Simulation summary

When Al substituting for Ga in CoGaSn [F-43m] (1 in 8) is calculated with v2-sregTM, the DOS within ~0.4 eV of E_F is 0.700 states/eV per atom. When Cd substituting for Au in Nb3Au [P4/mmm] (1 in 8) is calculated with r2SCAN meta-GGA, the DOS within ~0.4 eV of E_F is 0.855 states/eV per atom. We ran r2SCAN meta-GGA on a neutral vacant nitrogen site (Va(N)) (site 2 of 4) in Zr₈N₇ [C2/m] (30-atom cell) and found that its DOS within ~0.4 eV of E_F is 0.347 states/eV per atom. We ran HISS on FeCoNi₃Pt₃ [C2/m] and found that its DOS within ~0.4 eV of E_F is 0.220 states/eV per atom, its DOS spin polarization near E_F is -14.71 % and its largest atomic spin magnetic moment is 3.650 μB. When silver on the zinc site (Ag(Zn)) in ZnInGa₃ [P1] (1 in 5) is calculated with HSE03, the DOS within ~0.4 eV of E_F is 0.312 states/eV per atom. We ran v2-sregTM on gold on the zinc site (Au(Zn)) (next to 4 Ag and 8 Zn) in Ag₄Zn₅ [I4/mmm] (1 in 15) (remark: doubtful) and found that its DOS within ~0.4 eV of E_F is 0.260 states/eV per atom. When iridium on the niobium site (Ir(Nb)) in cubic Laves phase NbCr₂ (1 in 8) is calculated with r2SCAN+SOC, the DOS within ~0.4 eV of E_F is 1.017 states/eV per atom. When La₂Pt₃InGa₄ [C222] is calculated with DFT (PBEsol), the DOS within ~0.4 eV of E_F is 0.565 states/eV per atom. We ran DFT (PBEsol) on indium on the zinc site (In(Zn)) in Zr₂AuZn [I4/mmm] (1 in 8) and found that its DOS within ~0.4 eV of E_F is 0.913 states/eV per atom. We ran HSE06 hybrid DFT on a neutral interstitial hydrogen atom (Hᵢ) in Ta₅Pd [P4/mmm] (24-atom cell) and found that its DOS within ~0.4 eV of E_F is 0.705 states/eV per atom. We ran OFR2 on a neutral interstitial carbon atom (Cᵢ) in Hf₅Al₂N₃ [R3̄m] (40-atom cell) and found that its DOS within ~0.4 eV of E_F is 0.337 states/eV per atom. We ran MS-B86bl on Zr₃Hf₂TiGeSi₂ [Amm2] and found that its DOS within ~0.4 eV of E_F is 0.659 states/eV per atom. We ran rev-vdW-DF2 on a neutral interstitial carbon atom (Cᵢ) in VIrRh₂ [P4/mmm] (32-atom cell) and found that its DOS within ~0.4 eV of E_F is 0.725 states/eV per atom. When a neutral interstitial hydrogen atom (Hᵢ) in La₂ScPdO₆ [C2/m] (30-atom cell) is calculated with r2SCAN meta-GGA (remark: doubtful: the average over energy may be far from the value at the Fermi level itself, and can even change the other way), the DOS within ~0.4 eV of E_F is 0.167 states/eV per atom. When a neutral native tin interstitial (Snᵢ) in Sn₄Bi₂P [R3̄m] (28-atom cell) is calculated with OFR2, the DOS within ~0.4 eV of E_F is 0.402 states/eV per atom. We ran AM05 on cadmium on the gold site (Cd(Au)) in BaCa₂Au₂ [I4/mmm] (1 in 10) and found that its DOS within ~0.4 eV of E_F is 0.748 states/eV per atom. When CoNi₅S₈ [I4̄m2] is calculated with r2SCAN+rVV10, the DOS within ~0.4 eV of E_F is 0.528 states/eV per atom. When La2Ag3InAl4 [P-4m2] is calculated with HSE03, the DOS within ~0.4 eV of E_F is 0.403 states/eV per atom. When gallium on the zinc site (Ga(Zn)) in SrCa₂Zn₂ [P4/mbm] (1 in 12) is calculated with r2SCAN meta-GGA, the DOS within ~0.4 eV of E_F is 0.740 states/eV per atom. When TaMo₅W₃ [Imm2] is calculated with DFT-LDA, the DOS within ~0.4 eV of E_F is 0.501 states/eV per atom. When In5GeSeS3 [Cm] is calculated with AM05, the DOS within ~0.4 eV of E_F is 0.258 states/eV per atom. We ran r2SCAN meta-GGA on cobalt on the osmium site (Co(Os)) in CsK₂OsO₄ [I4̄m2] (1 in 4) and found that its DOS within ~0.4 eV of E_F is 0.317 states/eV per atom, its DOS spin polarization near E_F is -0.37 %, its cell spin magnetic moment is 3.88 μB and its largest atomic spin magnetic moment is 2.078 μB. When scandium on the molybdenum site (Sc(Mo)) in alpha-molybdenum diboride [P6/mmm] (1 in 8) is calculated with optPBE-vdW, the DOS within ~0.4 eV of E_F is 0.453 states/eV per atom. We ran HSE12s on As substituting for N in Ti6CN2 [P42/mnm] (1 in 8) and found that its DOS within ~0.4 eV of E_F is 0.392 states/eV per atom.